formula  space group  method  magnetic moment per atom [μ_B/atom]
Mn5Ga2Si  #139  DFT (r2SCAN)  0.8
CsSrNp2O7  #12  r2SCAN+U  0.0
Y6AgAl  #139  DFT (r2SCAN)  0.0
Ce4O4Br3Cl  Amm2  r2SCAN+rVV10  0.3
Ti3VIr  #221  DFT (r2SCAN)  0.3
Rb4CoSi2O7  #2  r2SCAN+U  0.2
Li3AmP2  #164  DFT (r2SCAN)  0.0
Tl2CdMnF6  #225  r2SCAN+U  0.0
Fe2CoB2  #71  DFT (r2SCAN)  1.1
K2NaZnF6  #225  DFT (r2SCAN)  0.1
Rb3PbPu3Se8  #166  r2SCAN+rVV10  0.9
W6Mn6C  #227  DFT (r2SCAN)  0.0